Simulation summary

Crystal & Symmetry & Functional & Mean atomic volume [Å^3/atom] \\
\hline
lithium manganese tantalum oxide (Li3Mn2TaO6) & Fddd, No. 70 & r²SCAN+U & 9.9 \\